At the PBEsol level, the Mo-Fe-Ga compound MoFeGa (I4mm) (+3.6% uniaxial strain along [001], other dimensions held) (remark: doubtful) shows a mean density of states in a window of roughly ±0.2 eV centred on EF of 0.796 states/eV per atom, a mean Fermi velocity ⟨vF⟩ of 2.785 10⁵ m/s, a strain energy of 13.15 meV/atom and a uniaxial normal stress (compression negative) of 8.723 GPa. According to PBE, lead gold zirconium selenide (PbAu2ZrSe4) (Imm2) has a mean density of states in a window of roughly ±0.2 eV centred on EF of 0.241 states/eV per atom.